Simulation summary

DFT (r2SCAN) gives the Mg-Zn-Ga compound Mg2ZnGa3 (Cm, monoclinic) an elastic constant (C44) of 15.7 GPa, an elastic constant (C55) of 33.1 GPa, an elastic constant (C66) of 32.1 GPa, an elastic constant (C15) of 14.5 GPa, an elastic constant (C25) of 12.0 GPa and an elastic constant (C35) of -11.9 GPa. DFT (r2SCAN) gives thorium plutonium nitride (ThPu2N4) (Cmcm, orthorhombic) a mean Bader basin volume (Th) of 18.5 Å³, a mean Bader basin volume (Pu) of 16.7 Å³ and a mean Bader basin volume (N) of 13.7 Å³.